uncovered (110) face of molybdenum, surface Mo atom (bonded to 10 Mo, and to C of the adsorbate; level with the adsorbate-free surface's top heavy atom) beside intact adsorbed CF3COOH, coverage = 0.89/nm2 | RPBE ΔSCF on r2SCAN+rVV10 geometries (remark: its lab check passed, but had no case like this) | Mo 3d5/2 XPS peak position on a Fermi-referenced binding-energy scale calibrated with one measured line 227.57 eV | Mo 3d5/2 core-level shift with respect to the substrate line -0.32 eV